Computed values

crystal & symmetry & case & method & remark & result \\
\hline
amorphous Al2O3 between TiN(001) electrodes with 5.2 more O per nm² & - & Al atom (bonded to 5 O at 1.78 to 2.09 Å; 2.1 Å from the defect's centre; 3.8 Å into the amorphous Al2O3 from the electrode's outer plane) at interstitial H (2.5 Å into the amorphous Al2O3 from the electrode's outer plane) in a stack & r2SCAN ΔSCF & atoms' shifts narrowly missed their lab check; one small model of the interface; the stack has a lower, rebuilt form; the frozen core made Al's shifts 12% off in test molecules & ΔEB(Al 2p) relative to the same atom in the defect-free system 0.82 eV \\
silicon & Fd3̄m, #227 & Pb on Si's site at the intrinsic stacking fault on (111), charge 0 & r2SCAN (VASP) & - & ΔV_rel at a site remote from the fault plane 14.2 Å³ \\
amorphous Al₂O₃ with 7.2 OH/nm² & - & MoOCl4 adsorbed on a full inhibitor layer of aniline (bound by aniline + OH* → C6H6N* + H2O; 4.5 per nm²), less one molecule per cell,, 1.11 nm² cell & transition-state theory on HSE06-D3(BJ)//r2SCAN+rVV10 & not checked against measurements; one patch of a glass that a learned potential made; the slab has a lower form; with estimated vibrations & Arrhenius desorption activation energy of the intact molecule at 400 °C 1.39 eV; log10 k_des (k_des in s⁻¹) for desorption of the intact molecule at 250 °C 4.1; log10 k_des (k_des in s⁻¹) for desorption of the intact molecule at 400 °C 7.1; log10 k_des (k_des in s⁻¹) for desorption of the intact molecule at 550 °C 9.0 \\
O monovacancy close to the am-Al₂O₃/beta-Ga₂O₃(2̄01) heterointerface & - & 3.3 Å into the β-Ga2O3 from interface 1, total charge 0, reaction: the O vacancy + H2 → 2 H on its cations & DFT-r2SCAN & one path at one site in one model; only H's modes are counted, with one too many at the saddle; not checked against measurements & zero-point energy correction to the forward activation energy, with hydrogen 0.009 eV; zero-point vibrational energy (ZPVE) correction to the forward barrier height, deuterium case 0.006 eV; zero-point energy correction to the reverse barrier for hydrogen -0.042 eV; ZPE correction to the reverse activation energy (D) -0.030 eV; ZPE(final state) − ZPE(initial state), H isotope 0.051 eV; ΔE_ZPE (reaction, D) 0.036 eV \\
HfO₂:Gd (6.25 cat%) in the monoclinic P21/c phase with compensating V_O on 1.56% of sites & - & clamped to the polar phase's (001) plane at +2% biaxial strain, in its own lowest orientation, one quasi-random Hf30Gd2O63 cell & r2SCAN+rVV10 & not checked against measurements & smallest pseudocubic lattice constant 5.137 Å; bpc (apc ≤ bpc ≤ cpc) 5.150 Å; largest pseudocubic lattice parameter 5.356 Å \\
amorphous 5:1:6 indium-gallium-zinc oxide & - & Zn atom (with a share of the trapped electrons; neighbours O at 1.96, 1.98 and 2.01 Å; nearest metal Zn at 2.39 Å; 6.14 Å from the defect) at interstitial H (charge -1; as a hydroxyl; nearest metals Zn at 2.3 Å, Zn at 2.4 Å, Zn at 2.8 Å, Zn at 2.8 Å and In at 2.8 Å) & DFT-r2SCAN & such values missed their lab check; a learned potential made the glass; it may ionize in a larger cell; metals trap two of the electrons, and in HSE06 such forms are almost never as stable as charge +1; includes a lasting rearrangement of the glass & C_Q(⁶⁷Zn) 11.1 MHz; asymmetry ηQ of the quadrupole coupling tensor 0.49 \\
the gas-phase reaction MnH(CO)5 → MnH(CO)4 + CO & - & - & a collision-limit estimate on ωB97M(2)//PBE0-D3(BJ) & not checked against measurements & log10 of the upper limit to the high-pressure-limit rate constant (s⁻¹) at 200 °C -4.8; log10 of the upper limit to the high-pressure-limit rate constant (s⁻¹) at 300 °C -0.7; log10 of the upper limit to the high-pressure-limit rate constant (s⁻¹) at 400 °C 2.2 \\
zirconium silicate & I4₁/amd, #141 & O-site vacancy, charge -1, spin 1/2, about Cs symmetry & PBEsol on HSE06 geometries & - & combined contribution of all oxygen atoms to the net spin magnetisation 0.24 electrons; combined contribution of all silicon atoms to the net spin magnetisation 0.07 electrons; combined contribution of all zirconium atoms to the net spin magnetisation 0.69 electrons \\
halite-type ZnO with strontium replacing 16.7% of the host cations & - & stress-free, one quasi-random Zn40Sr8O48 cell & r2SCAN+rVV10 & - & mean Bader charge on Zn atoms 1.29 e; mean Bader charge on Sr atoms 1.55 e; mean Bader charge on O atoms -1.33 e \\
cleavage of bromine from surface-bound MoOBr, with MoO and Br both staying adsorbed, on tetragonal MoSi₂(112) terminated by silicon & - & - & harmonic transition-state theory on r2SCAN+rVV10//rev-vdW-DF2 & the same calculation in rev-vdW-DF2 missed its lab check on barriers & lg(k_fwd/s⁻¹) at 200 °C 5.9; lg(k_fwd/s⁻¹) at 300 °C 7.0; lg(k_fwd/s⁻¹) at 400 °C 7.9; lg(k_rev/s⁻¹) at 300 °C, site-normalised, unit coverages 9.0 \\
threefold-coordinated N with a dangling bond (bonded to three Ga) near the SiO₂/GaN(11̄00) interface & - & 0.8 Å into the GaN from interface 1, total charge 0, reaction: N• + H2 → N-H + H & DFT-r2SCAN & one path at one site in one model; the products have a lower arrangement; not checked against measurements & formation energy of the final state from the neutral dangling bond and gas-phase H₂ -0.19 eV \\
additional La atom dissolved in a-SiC:H (42% H) & - & mean over cells' lowest sites & DFT-r2SCAN & not checked against measurements; the glass is a bond-switching model & transition level (3+/+) above Ev 0.13 eV \\
amorphous In-Ga-Zn oxide (In:Ga:Zn = 2:1:1) & - & O atom (bonded to 1 In, 2 Ga and 1 Zn; 2.05 Å from the defect) at interstitial H (charge -1; as a hydroxyl; nearest metals Ga at 2.4 Å, Zn at 2.6 Å, Ga at 2.6 Å, Ga at 2.6 Å and In at 2.9 Å) & DFT-r2SCAN & not checked against measurements; a learned potential made the glass; the structure isn't a minimum in HSE06; metals trap two of the electrons, and in HSE06 such forms are almost never as stable as charge +1; includes a lasting rearrangement of the glass; without the cell's charged background, about 0.2 eV higher per unit of positive charge; with the core hole its sign may differ & initial-state O 1s binding energy relative to the average for oxygen in the defect-free film 0.58 eV; initial-state contribution to the O 1s binding energy shift, referenced to the same atom with no defect present 0.07 eV \\
Si(OSiH₃)₃–F in an aqueous environment & - & before any attack on the bond shown by the dash & B3LYP-D4/C-PCM & - & Si–F distance to the leaving group 1.605 Å \\
reaction Ti(CH3CH(CH3)O)4(NH)* + H* → Ti(CH3CH(CH3)O)3(NH)* + CH3CH(CH3)OH* on N/Ti-terminated TiN(100) & - & - & harmonic transition-state theory on rev-vdW-DF2 & this method missed its lab check on barriers; the saddle is only one stage's, and another may be higher; DFT didn't follow the whole path & log10(kf/s⁻¹) at 200 °C, per site at unit coverages 2.9; log10(kf/s⁻¹) at 300 °C, per site at unit coverages 4.7; log10(kf/s⁻¹) at 400 °C, per site at unit coverages 6.0; lg(k_rev/s⁻¹) at 300 °C, site-normalised, unit coverages 7.4 \\
cleavage of hydrogen from surface-bound Si₃H₈, with SiH₃SiHSiH₃ and H both staying adsorbed, on tetragonal WSi₂(112) terminated by silicon & - & - & rev-vdW-DF2 & this method missed its lab check & activation barrier relative to the adsorbed reactant 0.31 eV; transition-state energy relative to the gas-phase reactant -0.23 eV \\
Hf₀.₅Zr₀.₅O₂ in the tetragonal P42/nmc structure with Al replacing 3.12% of the cations and F replacing 1.56% of the anions & - & stress-free, one quasi-random Zr16Hf15AlO63F cell & r2SCAN+rVV10 & not checked against measurements & calculated band gap (counting any defect levels) 4.78 eV \\
bare Mo(110) surface & - & reaction [O]* + Ru(tmm)(CO)3 → [O]Ru(tmm)(CO)2* + CO (Ru(tmm)(CO)3 = tricarbonyl(trimethylenemethane)ruthenium) at a full inhibitor layer of acetic acid (bound by AcOH → C2H3O* + O* + ½ H2; 3.9 per nm²), 1.54 nm² cell & optB88-vdW//r2SCAN+rVV10 & not checked against measurements; the top may be a constrained point on the way into the layer & transition-state energy relative to the separated reactants 0.95 eV \\
polar Pca2₁ ZrO₂ containing Mn on 6.25% of cation sites together with compensating O-site vacancies on 3.12% of O sites & - & stress-free, one quasi-random Zr30Mn2O62 cell, uniform polarization reversal through the tetragonal structure & DFT-r2SCAN & not checked against measurements & energy of the switched state referenced to the as-built state, dopants staying on the same sites 17.9 meV per formula unit; c-axis spontaneous polarization, half the polarization change on switching 43.4 μC/cm² \\
reaction CH3* → CH2* + H* on Al-terminated RuAl(100) precovered with 7.4 CH3 per nm² & - & 1.07 nm² cell & rev-vdW-DF2 & not checked against measurements; the layer rearranges into a higher form than its reference, and a lower one may exist & reaction energy for separately adsorbed reactants and products 0.42 eV \\
SiBr₂Cl on the Si-terminated (110) surface of Mo₅Si₃ & - & - & r2SCAN+rVV10//rev-vdW-DF2 & the same calculation in rev-vdW-DF2 missed its lab check & energy of formation from HCl(g), SiH₄(g), HBr(g) and H₂(g) -3.66 eV \\
the gas-phase dissociative ionization e⁻ + SnH2(AsH3) → SnH(AsH3) + H⁺ + 2 e⁻ & - & - & PBE0-D3(BJ)//ωB97X-D3(BJ) & not checked against measurements & thermodynamic threshold (T = 0 K) 16.21 eV \\
C & Fd-3m & F on C's site, charge -1, spin 1, about C3v symmetry, nucleus: C with 3 C at 1.46 to 1.48 Å, with the most spin, mean of 3 alike & DD-PBE0 on HSE06 geometries & - & ¹³C Fermi contact term a 73.6 MHz; ¹³C anisotropic hyperfine parameter b (A∥ = a + 2b) 29.2 MHz; N↑ − N↓ in the atom's Voronoi cell 0.487 electrons \\
boron nitride & F4̄3m, #216 & Ni in an interstitial position, charge +2, 2 unpaired electrons & DFT-r2SCAN & rough, as a distortion around the defect is nearly unstable & onsite force constant Φii of the nickel atom along any direction 42.9 eV/Å² \\